Relaxed structures from a DFT study of interstitial Li in Al8SbAs7 (F-43m)

They can include metastable forms and reference structures, such as a clean host or a free molecule. Learned potentials proposed many of the starting structures, and made any amorphous part.

A periodic cell (Al32As28LiSb4, charge +1), relaxed in r2SCAN with forces of up to 0.10 eV/Å left:
65
Lattice="0 11.485 0 -11.485 0 0 0 0 11.485" pbc="T T T"
As -2.899 2.873 0.009
Sb -5.743 5.726 0.015
As -8.611 8.588 0.016
As -5.764 11.462 0.002
Al -4.388 1.419 1.449
Al -1.45 4.37 1.441
Al -10.067 7.165 1.441
Al -7.191 10.04 1.442
Li -1.449 1.448 1.469
Al -9.969 1.477 1.495
Al -7.253 4.236 1.499
Al -4.259 7.233 1.507
Al -1.502 9.953 1.497
As -5.761 2.872 2.889
As -0.016 2.875 2.9
As -8.623 5.74 2.869
As -2.895 5.738 2.894
As -5.766 8.601 2.874
As 0 8.603 2.882
As -8.627 11.463 2.884
As -2.904 11.468 2.907
Al -7.253 1.48 4.254
Al -9.967 4.255 4.278
Al -4.331 4.303 4.327
Al -7.189 7.16 4.32
Al -1.503 7.231 4.256
Al -4.282 9.941 4.288
Al -10.062 10.035 4.323
Al -1.448 1.425 4.383
Sb -0.013 5.728 5.744
As -8.623 8.599 5.743
As -8.62 2.851 5.761
As -2.894 2.873 5.757
As -5.758 5.734 5.753
As -2.872 8.595 5.767
Sb -5.75 11.484 5.75
As -0.004 11.465 5.758
Al -10.065 1.417 7.184
Al -1.504 4.238 7.247
Al -7.185 4.3 7.182
Al -9.994 7.217 7.238
Al -4.326 7.159 7.185
Al -7.24 9.972 7.236
Al -1.443 10.042 7.187
Al -4.256 1.482 7.252
As -8.609 -0.001 8.608
As -11.482 2.867 8.616
As -5.763 2.854 8.619
As -8.621 5.723 8.62
As -2.873 5.742 8.619
As -5.747 8.6 8.619
As -0.018 8.591 8.608
As -2.886 11.462 8.623
Al -9.939 9.919 9.939
Al -1.496 1.479 9.963
Al -4.277 4.255 9.966
Al -7.237 7.215 9.994
Al -7.187 1.419 10.063
Al -10.061 4.302 10.056
Al -1.445 7.168 10.063
Al -4.327 10.036 10.057
Sb -11.441 11.42 11.436
As -8.624 2.866 11.479
As -0.001 5.743 11.481
As -2.889 8.604 11.483

A periodic cell (Al32As28LiSb4, charge +1), relaxed in r2SCAN:
65
Lattice="0 11.485 0 -11.485 0 0 0 0 11.485" pbc="T T T"
Al -4.272 1.419 1.395
Al -7.227 4.258 1.42
Al -1.416 4.317 1.414
Al -10.064 7.209 1.395
Al -7.163 10.064 1.413
Al -9.982 1.502 1.476
Al -4.227 7.255 1.48
Al -1.481 10 1.476
As -5.717 2.869 2.848
As -0.006 2.867 2.849
As -2.844 5.756 2.845
As -5.724 8.637 2.845
As -8.615 11.477 2.844
As -2.854 0.014 2.858
As -8.618 5.764 2.852
As -11.466 8.628 2.859
Al -7.231 1.443 4.233
Al -10.042 4.25 4.237
Al -1.48 7.252 4.232
Al -4.229 10.003 4.233
Al -1.42 1.432 4.301
Li -7.14 4.345 4.297
Al -4.23 4.323 4.297
Al -7.16 7.25 4.297
Al -10.047 10.064 4.298
As -11.473 0.007 5.729
Sb -5.712 0.009 5.741
As -8.614 2.866 5.746
As -2.843 2.874 5.732
Sb -11.48 5.769 5.74
As -5.71 5.771 5.745
As -8.609 8.638 5.733
As -2.853 8.629 5.727
Al -10.067 1.416 7.193
Al -4.225 1.508 7.232
Al -7.159 4.321 7.222
Al -1.479 4.26 7.229
Al -4.267 7.214 7.189
Al -9.975 7.254 7.23
Al -7.22 10.004 7.226
Al -1.42 10.062 7.167
As -8.595 0.012 8.603
As -2.856 0.004 8.601
As -11.469 2.887 8.605
As -5.726 2.873 8.612
As -8.607 5.755 8.611
As -2.853 5.756 8.605
As -11.477 8.625 8.6
As -5.725 8.628 8.603
Al -7.161 1.436 10.04
Al -1.483 1.501 9.976
Al -10.044 4.321 10.04
Al -4.23 4.258 9.978
Al -1.417 7.187 10.042
Al -7.222 7.25 9.977
Al -9.979 9.996 9.975
Al -4.294 10.064 10.041
Sb -11.471 0.008 11.466
As -5.731 0.009 11.47
As -8.612 2.869 11.452
As -2.855 2.888 11.475
As -11.472 5.75 11.469
Sb -5.713 5.767 11.464
As -8.594 8.625 11.475
As -2.854 8.627 11.462

A periodic cell (Al32As28LiSb4, charge +1), relaxed in r2SCAN with forces of up to 0.11 eV/Å left:
65
Lattice="0 11.485 0 -11.485 0 0 0 0 11.485" pbc="T T T"
Al -4.298 1.414 1.396
Al -1.421 4.287 1.395
Al -10.054 7.161 1.395
Al -7.164 10.042 1.392
Al -9.987 1.478 1.46
Al -7.231 4.221 1.462
Al -4.235 7.22 1.452
Al -1.489 9.977 1.458
As -11.482 2.853 2.834
As -5.728 2.851 2.833
As -8.616 5.72 2.825
As -2.856 5.727 2.826
As -11.474 8.596 2.833
As -5.726 8.608 2.821
As -8.598 11.466 2.829
As -2.858 11.478 2.833
Al -7.23 1.48 4.206
Al -9.981 4.223 4.207
Al -4.269 4.271 4.248
Al -7.165 7.156 4.201
Al -1.483 7.218 4.207
Al -4.229 9.974 4.203
Al -10.068 10.063 4.244
Al -1.42 1.414 4.272
As -8.61 2.846 5.706
As -2.856 2.852 5.702
Sb -11.483 5.711 5.695
As -5.712 5.711 5.693
As -8.616 8.609 5.687
As -2.848 8.607 5.7
As -11.475 11.47 5.708
Sb -5.72 11.477 5.686
Al -10.048 1.415 7.138
Al -7.16 4.237 7.136
Li -7.154 7.167 7.118
Al -4.231 7.157 7.145
Al -1.422 10.041 7.137
Al -4.237 1.478 7.197
Al -1.485 4.225 7.204
Al -10.046 7.226 7.202
Al -7.229 10.037 7.202
As -8.618 0.002 8.589
As -11.473 2.85 8.574
As -5.731 2.841 8.586
As -8.615 5.705 8.593
As -2.848 5.72 8.592
As -5.726 8.604 8.591
As -0.01 8.609 8.589
As -2.861 11.466 8.568
Al -7.169 1.413 10.023
Al -1.488 1.475 9.956
Al -4.234 4.22 9.956
Al -10.07 4.265 10.043
Al -7.235 7.215 10.02
Al -1.423 7.156 10.024
Al -9.985 9.976 9.957
Al -4.278 10.062 10.037
As -8.602 2.85 11.446
As -2.86 8.596 11.441
As -5.734 11.472 11.448
As -2.859 2.851 11.455
As -11.477 5.729 11.451
Sb -5.722 5.706 11.46
As -8.618 8.609 11.467
Sb -11.477 11.469 11.45

A periodic cell (Al64As56LiSb8, charge +1), relaxed in r2SCAN:
129
Lattice="-11.485 0 11.485 0 11.485 11.485 -11.485 11.485 0" pbc="T T T"
Sb -0.003 0.004 0.002
As -2.873 2.873 0.006
As -8.617 8.615 0.006
As -2.872 0.007 2.872
As -5.736 2.872 2.87
As -0.006 2.873 2.872
As -2.871 5.736 2.87
As -8.61 5.752 2.866
As -11.48 8.619 2.872
As -5.75 8.611 2.864
As -8.618 11.481 2.872
Al -4.31 4.312 4.309
Al -7.172 7.175 4.315
Al -10.054 10.056 4.312
Al -12.917 12.919 4.308
As -2.871 2.872 5.734
As -5.741 5.74 5.74
As -8.614 8.613 5.734
As -2.864 8.611 5.75
As -11.487 11.486 5.74
Sb -11.484 17.228 5.745
As -8.61 2.865 5.751
As -14.359 8.617 5.75
As -8.617 14.359 5.752
Al -7.173 4.317 7.172
Al -9.983 7.231 7.229
Al -4.316 7.175 7.171
Al -7.229 9.984 7.229
Al -12.914 10.056 7.166
Al -10.054 12.914 7.166
Al -15.733 12.984 7.229
Al -12.983 15.733 7.23
As -8.617 0.005 8.617
As -11.48 2.873 8.618
As -5.751 2.865 8.61
As -8.614 5.734 8.613
As -14.359 5.751 8.617
As -2.867 5.752 8.608
As -17.225 8.616 8.615
As -11.493 8.604 8.603
As -5.734 8.613 8.613
As -0.006 8.615 8.616
As -14.361 11.475 8.608
As -8.603 11.492 8.602
As -2.872 11.481 8.618
As -11.475 14.36 8.609
As -5.752 14.359 8.617
As -8.617 17.224 8.616
Al -9.936 9.937 9.936
Al -7.23 7.231 9.982
Al -12.974 12.974 9.952
Al -15.758 15.76 9.957
Al -10.055 4.314 10.054
Al -12.913 7.168 10.053
Al -15.8 10.053 10.05
Al -4.313 10.057 10.053
Al -18.671 12.923 10.052
Al -7.167 12.914 10.053
Al -10.053 15.8 10.052
Al -12.923 18.672 10.052
Sb -11.438 11.437 11.436
As -8.618 2.873 11.48
As -11.486 5.741 11.486
As -14.361 8.609 11.473
As -8.603 8.604 11.493
As -2.873 8.619 11.48
As -17.244 11.478 11.477
As -5.741 11.486 11.486
As -14.375 14.374 11.484
As -8.61 14.36 11.475
Sb -17.226 17.227 11.49
As -11.479 17.244 11.478
Sb -5.745 17.228 11.483
Al -12.917 4.31 12.917
Al -10.054 7.168 12.913
Al -18.671 10.053 12.921
Al -7.167 10.056 12.913
Al -15.875 12.924 12.921
Li -12.93 12.946 12.944
Al -4.309 12.919 12.916
Al -12.924 15.875 12.921
Al -10.053 18.671 12.921
Al -15.733 7.231 12.981
Al -12.973 9.951 12.972
Al -21.479 12.983 12.981
Al -9.953 12.973 12.973
Al -18.736 15.741 12.976
Al -7.232 15.734 12.982
Al -15.739 18.738 12.976
Al -12.982 21.48 12.981
As -8.617 5.751 14.359
As -11.474 8.61 14.361
As -5.751 8.617 14.359
As -14.37 11.488 14.369
As -8.609 11.475 14.36
As -17.243 14.37 14.369
As -11.485 14.375 14.374
As -14.37 17.242 14.369
Al -12.981 7.231 15.732
Al -18.736 12.978 15.739
Al -7.23 12.984 15.731
Al -21.478 15.733 15.733
Al -12.977 18.738 15.738
Al -15.732 21.48 15.731
Al -15.757 9.962 15.757
Al -10.051 10.053 15.799
Al -15.804 15.805 15.802
Al -9.959 15.76 15.759
Al -18.662 18.663 15.797
Al -12.922 12.924 15.875
As -8.615 8.616 17.225
Sb -17.227 11.491 17.226
As -11.477 11.477 17.244
Sb -5.744 11.484 17.228
As -14.371 14.371 17.243
As -17.231 17.232 17.231
Sb -11.492 17.228 17.226
Al -12.921 10.053 18.671
Al -10.052 12.923 18.67
Al -15.74 12.978 18.736
Al -12.977 15.741 18.736
Al -18.662 15.799 18.661
Al -21.477 18.725 18.724
Al -15.797 18.663 18.661
Al -18.725 21.479 18.724
Al -12.982 12.983 21.479
Al -15.734 15.734 21.478
Al -18.725 18.725 21.476
Al -21.48 21.479 21.479

A periodic cell (Al32As28LiSb4, charge +1), relaxed in r2SCAN:
65
Lattice="0 11.485 0 -11.485 0 0 0 0 11.485" pbc="T T T"
As -11.476 5.732 0.002
As -5.732 11.476 0.002
Al -4.296 1.43 1.419
Al -7.294 4.173 1.404
Al -1.432 4.294 1.419
Al -10.034 7.166 1.42
Al -4.151 7.302 1.384
Al -7.164 10.03 1.42
Al -9.994 1.466 1.499
Al -1.46 10.002 1.496
Li -5.7 5.747 2.85
As -11.48 2.868 2.86
As -5.726 2.896 2.863
As -8.568 5.741 2.862
As -2.902 5.72 2.86
As -11.467 8.595 2.861
As -5.734 8.563 2.857
As -8.595 11.464 2.86
As -2.867 11.481 2.859
Al -7.233 1.495 4.234
Al -9.964 4.228 4.234
Al -1.501 7.23 4.231
Al -4.228 9.961 4.231
Al -1.405 1.403 4.291
Al -10.062 10.059 4.294
Al -4.218 4.209 4.4
Al -7.246 7.244 4.394
As -8.603 2.856 5.741
Sb -11.475 5.731 5.704
As -5.731 5.73 5.715
As -2.857 8.603 5.739
As -11.476 11.476 5.738
Sb -5.728 11.471 5.705
As -2.807 2.805 5.785
As -8.655 8.653 5.778
Al -10.042 1.419 7.167
Al -4.254 1.458 7.242
Al -7.17 4.293 7.16
Al -1.459 4.251 7.243
Al -10.001 7.208 7.238
Al -4.295 7.168 7.159
Al -7.212 10.002 7.239
Al -1.421 10.04 7.164
As -11.463 2.859 8.605
As -5.739 2.863 8.6
As -8.6 5.725 8.602
As -2.862 5.74 8.601
As -11.478 8.604 8.6
As -5.722 8.602 8.599
As -8.601 11.483 8.604
As -2.856 11.466 8.601
Al -7.156 1.407 10.034
Al -1.485 1.486 9.973
Al -4.224 4.223 9.973
Al -10.059 4.309 10.034
Al -7.237 7.24 9.971
Al -1.403 7.154 10.027
Al -9.973 9.974 9.974
Al -4.312 10.062 10.029
As -8.65 2.816 11.43
As -2.798 8.665 11.414
As -2.857 2.857 11.478
Sb -5.729 5.734 11.461
As -8.602 8.603 11.479
Sb -11.467 11.477 11.458

A periodic cell (Al32As28LiSb4, net moment 1 μB), relaxed in HSE06:
65
Lattice="0 11.485 0 -11.485 0 0 0 0 11.485" pbc="T T T"
As -2.894 2.873 0.008
Sb -5.745 5.723 0.006
As -0.006 5.741 0.003
As -8.611 8.592 0.016
As -5.763 11.467 0.003
Al -10.06 7.172 1.446
Al -7.197 10.032 1.449
Al -4.381 1.429 1.455
Al -9.958 1.486 1.506
Li -1.455 1.455 1.463
Al -7.26 4.23 1.508
Al -1.46 4.357 1.457
Al -4.255 7.236 1.508
Al -1.51 9.941 1.506
As -5.759 2.871 2.892
As -0.01 2.875 2.893
As -8.621 5.747 2.87
As -2.895 5.74 2.893
As -11.48 8.603 2.883
As -5.765 8.6 2.871
As -8.623 11.459 2.883
As -2.9 11.473 2.897
Al -7.261 1.485 4.251
Al -9.957 4.243 4.264
Al -4.323 4.296 4.321
Al -7.192 7.166 4.317
Al -1.51 7.236 4.252
Al -4.272 9.935 4.27
Al -10.058 10.031 4.319
Al -1.459 1.43 4.38
Sb -0.009 5.723 5.743
As -8.623 8.601 5.739
Sb -5.749 11.474 5.747
As -8.618 2.854 5.762
As -2.895 2.872 5.756
As -5.756 5.733 5.754
As -2.873 8.6 5.763
As -0.005 11.467 5.761
Al -10.058 1.425 7.191
Al -7.195 4.292 7.192
Al -9.99 7.223 7.245
Al -4.319 7.166 7.19
Al -7.25 9.964 7.248
Al -1.451 10.032 7.195
Al -4.254 1.485 7.259
Al -1.51 4.23 7.257
As -8.613 0.003 8.611
As -11.478 2.865 8.62
As -5.764 2.855 8.617
As -8.622 5.724 8.62
As -2.872 5.747 8.619
As -5.741 8.6 8.621
As -0.018 8.592 8.609
As -2.885 11.459 8.62
Al -9.937 9.914 9.936
Al -1.509 1.486 9.956
Al -4.266 4.243 9.956
Al -7.247 7.223 9.988
Al -7.194 1.425 10.056
Al -10.057 4.297 10.054
Al -1.449 7.172 10.057
Al -4.322 10.031 10.055
Sb -11.447 11.427 11.444
As -8.622 2.865 11.475
As -2.887 8.602 11.477

A periodic cell (Al32As28LiSb4, net moment 1 μB), relaxed in DD-RSH-CAM:
65
Lattice="0 11.485 0 -11.485 0 0 0 0 11.485" pbc="T T T"
As -2.895 2.874 0.008
Sb -5.744 5.723 0.007
As -0.005 5.741 0.003
As -8.611 8.592 0.016
As -5.763 11.467 0.003
Al -10.061 7.171 1.446
Al -7.197 10.032 1.448
Al -4.381 1.429 1.455
Al -9.96 1.486 1.506
Li -1.455 1.455 1.462
Al -7.26 4.23 1.508
Al -1.46 4.356 1.457
Al -4.255 7.235 1.508
Al -1.51 9.943 1.506
As -5.758 2.871 2.892
As -0.01 2.875 2.894
As -8.621 5.748 2.869
As -2.895 5.74 2.893
As -11.48 8.603 2.883
As -5.765 8.6 2.871
As -8.623 11.46 2.883
As -2.9 11.474 2.898
Al -7.261 1.485 4.251
Al -9.957 4.244 4.264
Al -4.324 4.296 4.321
Al -7.192 7.166 4.317
Al -1.51 7.236 4.252
Al -4.272 9.935 4.271
Al -10.058 10.031 4.319
Al -1.458 1.429 4.379
Sb -0.009 5.723 5.742
As -8.623 8.601 5.739
Sb -5.749 11.474 5.747
As -8.618 2.854 5.762
As -2.895 2.872 5.756
As -5.756 5.733 5.754
As -2.872 8.6 5.763
As -0.005 11.468 5.76
Al -10.059 1.425 7.191
Al -7.194 4.292 7.192
Al -9.991 7.223 7.245
Al -4.32 7.166 7.19
Al -7.25 9.964 7.248
Al -1.451 10.033 7.194
Al -4.254 1.485 7.259
Al -1.51 4.23 7.257
As -8.613 0.004 8.611
As -11.478 2.865 8.62
As -5.764 2.855 8.617
As -8.622 5.724 8.62
As -2.872 5.748 8.618
As -5.741 8.601 8.621
As -0.018 8.592 8.609
As -2.885 11.46 8.621
Al -9.937 9.913 9.935
Al -1.508 1.486 9.957
Al -4.266 4.243 9.956
Al -7.247 7.222 9.988
Al -7.194 1.425 10.056
Al -10.057 4.297 10.055
Al -1.449 7.172 10.058
Al -4.322 10.031 10.056
Sb -11.446 11.426 11.443
As -8.623 2.865 11.475
As -2.886 8.602 11.478

A periodic cell (Al32As28LiSb4, charge +1), relaxed in HSE06 with forces of up to 0.10 eV/Å left:
65
Lattice="0 11.485 0 -11.485 0 0 0 0 11.485" pbc="T T T"
As -2.899 2.873 0.008
Sb -5.743 5.726 0.015
As -8.611 8.588 0.015
As -2.889 8.604 -0.001
As -5.763 11.462 0.002
Al -4.388 1.419 1.449
Al -1.45 4.37 1.441
Al -10.067 7.165 1.441
Al -7.191 10.04 1.442
Li -1.449 1.448 1.469
Al -9.973 1.473 1.491
Al -7.249 4.24 1.495
Al -4.263 7.229 1.503
Al -1.498 9.957 1.493
As -5.762 2.872 2.889
As -0.015 2.875 2.9
As -8.623 5.739 2.869
As -2.895 5.739 2.894
As -5.765 8.601 2.874
As -0.001 8.603 2.882
As -8.627 11.464 2.884
As -2.904 11.467 2.907
Al -7.249 1.476 4.259
Al -9.971 4.259 4.282
Al -4.331 4.303 4.327
Al -7.189 7.16 4.321
Al -1.499 7.226 4.26
Al -4.287 9.944 4.292
Al -10.062 10.035 4.324
Al -1.448 1.425 4.383
Sb -0.013 5.728 5.744
As -8.623 8.599 5.744
As -8.62 2.851 5.76
As -2.894 2.873 5.758
As -5.758 5.734 5.753
As -2.872 8.595 5.766
Sb -5.75 11.484 5.75
As -0.004 11.465 5.758
Al -10.065 1.417 7.183
Al -4.261 1.478 7.248
Al -1.5 4.242 7.243
Al -7.185 4.3 7.182
Al -9.998 7.212 7.235
Al -4.326 7.159 7.185
Al -7.236 9.976 7.232
Al -1.443 10.042 7.187
As -11.482 2.867 8.616
As -5.762 2.854 8.618
As -8.621 5.724 8.62
As -2.873 5.741 8.619
As -5.747 8.6 8.619
As -0.017 8.591 8.608
As -8.609 11.484 8.608
As -2.886 11.463 8.623
Al -9.944 9.923 9.943
Al -1.492 1.475 9.968
Al -4.281 4.259 9.97
Al -7.234 7.21 9.998
Al -7.187 1.419 10.063
Al -10.061 4.302 10.056
Al -1.445 7.168 10.063
Al -4.327 10.036 10.057
Sb -11.441 11.42 11.436
As -8.624 2.866 11.479
As -0.001 5.743 11.481

A periodic cell (Al32As28LiSb4, atomic moments summing to 0.1 μB), relaxed in HSE06:
65
Lattice="0 11.485 0 -11.485 0 0 0 0 11.485" pbc="T T T"
As -2.896 2.878 0.005
Sb -5.743 5.719 0.011
As -0.006 5.74 0.003
As -8.608 8.589 0.017
As -5.763 11.467 0.002
Al -10.063 7.172 1.445
Al -7.197 10.034 1.448
Al -4.38 1.429 1.454
Al -9.965 1.482 1.501
Li -1.452 1.453 1.463
Al -7.258 4.231 1.504
Al -1.461 4.357 1.457
Al -4.258 7.233 1.504
Al -1.506 9.95 1.503
As -5.76 2.871 2.892
As -0.007 2.879 2.895
As -8.619 5.749 2.867
As -2.896 5.743 2.894
As -11.482 8.604 2.883
As -5.767 8.599 2.869
As -8.625 11.46 2.882
As -2.905 11.47 2.903
Al -7.26 1.481 4.253
Al -9.957 4.25 4.268
Al -4.324 4.296 4.321
Al -7.193 7.167 4.319
Al -1.506 7.233 4.256
Al -4.279 9.935 4.277
Al -10.059 10.031 4.319
Al -1.457 1.43 4.378
Sb -0.012 5.721 5.741
As -8.626 8.6 5.741
Sb -5.75 11.476 5.747
As -8.617 2.855 5.762
As -2.896 2.872 5.757
As -5.756 5.732 5.753
As -2.871 8.599 5.765
As -0.004 11.468 5.76
Al -10.059 1.425 7.19
Al -7.194 4.294 7.192
Al -9.996 7.217 7.241
Al -4.321 7.166 7.19
Al -7.246 9.966 7.243
Al -1.451 10.035 7.195
Al -4.257 1.481 7.257
Al -1.507 4.233 7.253
As -8.611 0.004 8.608
As -11.478 2.866 8.62
As -5.764 2.855 8.616
As -8.622 5.726 8.62
As -2.87 5.749 8.617
As -5.743 8.6 8.623
As -0.019 8.591 8.607
As -2.884 11.46 8.623
Al -9.934 9.911 9.933
Al -1.503 1.482 9.962
Al -4.269 4.249 9.956
Al -7.241 7.215 9.994
Al -7.193 1.425 10.057
Al -10.058 4.298 10.054
Al -1.449 7.173 10.06
Al -4.322 10.031 10.056
Sb -11.439 11.419 11.437
As -8.624 2.865 11.475
As -2.886 8.604 11.48

A periodic cell (Al32As28LiSb4, charge +1), relaxed in DD-RSH-CAM:
65
Lattice="0 11.485 0 -11.485 0 0 0 0 11.485" pbc="T T T"
As -2.892 2.869 0.006
Sb -5.749 5.728 0.008
As -8.613 8.592 0.009
As -5.764 11.468 0
Al -4.391 1.422 1.448
Al -1.451 4.373 1.445
Al -10.063 7.166 1.438
Al -7.187 10.038 1.439
Al -9.966 1.466 1.486
Li -1.452 1.451 1.468
Al -7.24 4.25 1.489
Al -4.275 7.22 1.491
Al -1.49 9.95 1.486
As -5.767 2.87 2.891
As -0.008 2.871 2.891
As -8.622 5.739 2.87
As -2.896 5.748 2.893
As -5.763 8.597 2.875
As -0.002 8.598 2.884
As -8.619 11.461 2.886
As -2.898 11.465 2.895
Al -7.241 1.468 4.271
Al -9.979 4.267 4.286
Al -4.327 4.301 4.324
Al -7.188 7.159 4.324
Al -1.493 7.219 4.272
Al -10.064 10.036 4.323
Al -4.292 9.953 4.289
Al -1.451 1.423 4.387
Sb -0.009 5.727 5.746
As -8.624 8.602 5.745
Sb -5.749 11.472 5.747
As -8.621 2.855 5.756
As -2.894 2.871 5.765
As -5.753 5.731 5.751
As -2.878 8.598 5.76
As -0.004 11.467 5.762
Al -10.061 1.419 7.186
Al -4.274 1.469 7.24
Al -7.184 4.3 7.183
Al -1.492 4.251 7.237
Al -10.005 7.207 7.228
Al -4.325 7.16 7.185
Al -7.231 9.981 7.229
Al -1.442 10.037 7.187
As -5.758 2.856 8.621
As 0 2.867 8.616
As -8.621 5.727 8.619
As -2.874 5.737 8.62
As -5.748 8.601 8.62
As -0.01 8.593 8.612
As -8.616 11.475 8.612
As -2.889 11.462 8.617
Al -1.489 1.466 9.964
Al -4.288 4.267 9.98
Al -7.229 7.207 10.003
Al -9.966 9.943 9.966
Al -7.189 1.419 10.058
Al -10.059 4.302 10.055
Al -1.441 7.166 10.059
Al -4.326 10.036 10.06
As -8.619 2.868 11.482
As -0.002 5.741 11.484
As -2.887 8.598 11.484
Sb -11.458 11.439 11.455

A periodic cell (Al32As28LiSb4, atomic moments summing to 0.2 μB), relaxed in DD-RSH-CAM:
65
Lattice="0 11.485 0 -11.485 0 0 0 0 11.485" pbc="T T T"
As -2.892 2.871 0.001
Sb -5.744 5.723 0.005
As -0.005 5.741 0.003
As -8.612 8.593 0.008
As -5.764 11.467 0.003
Al -10.058 7.172 1.446
Al -7.199 10.029 1.449
Al -4.382 1.43 1.455
Al -9.959 1.476 1.497
Li -1.457 1.458 1.465
Al -7.247 4.243 1.497
Al -1.462 4.356 1.458
Al -4.268 7.223 1.498
Al -1.5 9.943 1.496
As -5.763 2.871 2.892
As -0.004 2.872 2.891
As -8.621 5.743 2.87
As -2.895 5.745 2.893
As -11.482 8.599 2.886
As -5.76 8.6 2.872
As -8.619 11.463 2.886
As -2.897 11.468 2.895
Al -7.248 1.474 4.265
Al -9.968 4.255 4.276
Al -4.323 4.295 4.32
Al -7.193 7.167 4.316
Al -1.499 7.223 4.265
Al -4.283 9.946 4.281
Al -10.056 10.03 4.319
Al -1.459 1.43 4.38
Sb -0.008 5.723 5.742
As -8.623 8.6 5.744
Sb -5.748 11.471 5.746
As -8.618 2.855 5.757
As -2.895 2.872 5.761
As -5.756 5.732 5.754
As -2.873 8.6 5.758
As -0.005 11.467 5.761
Al -10.056 1.424 7.192
Al -4.267 1.474 7.246
Al -1.499 4.243 7.245
Al -7.196 4.291 7.193
Al -10.002 7.211 7.233
Al -4.319 7.167 7.19
Al -7.239 9.976 7.236
Al -1.451 10.029 7.196
As -11.48 2.868 8.617
As -5.759 2.855 8.617
As -8.622 5.73 8.619
As -2.873 5.743 8.619
As -5.746 8.6 8.621
As -0.01 8.593 8.61
As -8.615 11.481 8.612
As -2.888 11.463 8.617
Al -1.499 1.476 9.957
Al -4.277 4.254 9.967
Al -7.236 7.211 10
Al -9.958 9.935 9.956
Al -7.194 1.425 10.054
Al -10.055 4.297 10.053
Al -1.448 7.173 10.055
Al -4.322 10.03 10.054
As -8.619 2.868 11.478
As -2.889 8.598 11.48
Sb -11.459 11.44 11.456
